Computed values

| compound | symmetry | case | functional | result |
|---|---|---|---|---|
| Ca2RhPd3Sn4 | P-4m2 | - | r²SCAN | principal component of the electric field gradient at the calcium site 0.69 ×10²¹ V/m²; electric field gradient asymmetry η at the calcium nucleus 0.32; size of the Ca NMR quadrupolar coupling C_Q 0.683 MHz; highest Ca NQR frequency 0.145 MHz; principal component of the electric field gradient at the rhodium site -1.89 ×10²¹ V/m²; electric field gradient asymmetry η at the rhodium nucleus 0.00 |
| Ge₂PdY₂ | C2/m | - | r²SCAN | per-atom electron population of the occupied Y(4d) states 2.0; band center ε_4d − E_F of occupied Y states -2.30 eV; per-atom electron population of the occupied Pd(4d) states 9.2; band center ε_4d − E_F of occupied Pd states -3.54 eV; per-atom electron population of the occupied Ge(4s) states 1.3; band center ε_4s − E_F of occupied Ge states -8.90 eV |
| AlCuIrZr | F4̄3m | - | r²SCAN | volume 15.5 Å3/atom |
| CaCdCl₅Rb | C2/c | - | r2SCAN+rVV10 | m_e* along b 0.51 m0; electron effective mass along a direction 2° from [101] 0.53 m0; electron effective mass along a direction 3° from [101̄] 0.63 m0 |
| Ba₂F₈KTl | P2/m | - | r²SCAN | effective mass of holes in the c direction 1.7 m0 |
| Ca₅GaZn₄ | P4/mmm | - | r²SCAN | g(E_F) 0.57 per eV per atom |
| CaCu₁₁Ni | C2/m | - | r²SCAN | C_abs/V of a small sphere in water (400–700 nm) 21 μm²/μm³; C_abs/V of a small sphere in water (700–1350 nm) 3.6 μm²/μm³ |
| Hf₃Ni₂Zr₂ | C2/m | - | r²SCAN | real relative permittivity (n² − k²) at 633 nm -3.0; ε″(633 nm) 22 |
| Li₄NiO₆Ru | C2 | - | r2SCAN+U | per-atom electron population of the occupied Ni(3d) states 8.1; occupied Ni 3d band centre relative to the VBM -3.39 eV; per-atom electron population of the occupied Ru(4d) states 5.6; occupied Ru 4d band centre relative to the VBM -4.27 eV; per-atom electron population of the occupied O(2p) states 5.1; occupied O 2p band centre relative to the VBM -2.98 eV |
| BGeNi₅ | P4/mmm | - | r²SCAN | size of the B NMR quadrupolar coupling C_Q 0.229 MHz; highest B NQR frequency 0.114 MHz |
| Ta2RhAu | I4/mmm | - | r²SCAN | interband ε_2 averaged over 800–2500 nm 36 |
| La₃ScTe₄ | Cmmm | - | r2SCAN+rVV10 | C_abs/V of a small sphere in water (400–700 nm) 17 μm²/μm³; C_abs/V of a small sphere in water (700–1350 nm) 24 μm²/μm³ |
| Au₂BaP₄ | Fddd | - | r²SCAN | shortest P–P distance 2.20 Å; closest Au–P contact distance 2.36 Å; closest Ba–Au contact distance 3.38 Å |
| C₁₂H₁₂N₂O₅ | P1̄ | - | r2SCAN+rVV10 | Bader partial charge averaged over C sites 0.23 e; Bader partial charge averaged over H sites 0.15 e; Bader partial charge averaged over O sites -0.83 e; Bader partial charge averaged over N sites -0.23 e |
| Na₄Ru(NO₂)₆·H₂O | C2/c | - | r²SCAN | energy above hull (E_hull) 100 meV per atom; atomisation energy per atom 3.98 eV/atom; mass per unit volume 2.65 g/cc |
| BaBiO₆Pu | P3̄1c | - | HSE | calculated bandgap energy 2.89 eV |
| Ag₂BS₄Sb | Pmn2₁ | - | r²SCAN | conduction-band effective mass along c 0.35 m0; electron m* (∥ a) 0.55 m0; m_e* along b 3.0 m0 |
| FePt₃Zn | C2/c | - | r²SCAN | calculated electronic band gap E_g with SOC included 0.00 eV |
| V6Cr5Al | Immm | - | r²SCAN | formation energy per atom -0.03 eV/atom |
| Y2FeSn6 | Cmmm | - | r²SCAN | Fermi-level density of states g(E_F) in the presence of SOC 0.39 per eV per atom |
| molybdenum ditelluride | P6̄m2 | - | r2SCAN+rVV10 | effective mass of electrons 0.63 m0 |
| AuPtY₂ | Amm2 | - | r²SCAN | bare conduction-electron plasma energy E_p 4.30 eV; minimum principal-axis bare plasma energy ħω_p,min 3.43 eV; lowest-energy plasmon 12.17 eV; plasmonic FOM (−Re ε/Im ε) at 633 nm 0.55; solar absorptivity of the opaque material 40 %; VLT (10 nm film) 42 % |
| C₂Hf₄PSb | P6̄m2 | 121Sb Mössbauer resonance | r²SCAN | isomeric shift of Sb referred to InSb 0.51 mm/s; Mössbauer quadrupole coupling of antimony 8.61 mm/s; principal component of the electric field gradient at the antimony site -19.6 ×10²¹ V/m²; electric field gradient asymmetry η at the antimony nucleus 0.00 |
| Nd2MgTiO6 | P21/c | - | r²SCAN | energy separation ΔE to the next valence band 0.00 eV |